VN$_{2}$Cl$_{2}$ (Immm)
functional: r2SCAN+rVV10
largest atomic moment: 1.83 μB
magnetisation: 0.00 T
lead of parallel spins over the best other order: -130 meV per magnetic atom

LiIrH8 (P42/n)
functional: r2SCAN
net magnetic moment: 0.00 μB per atom